Task: estimate the GGA-PBE result for RhNi2Te4 [C2/m] (remark: doubtful: it includes the strain energy of another functional's geometry).
Answer: energy of mixing from Rh3Te4 and Ni3Te4 in the C2/m structure -2.572 meV/atom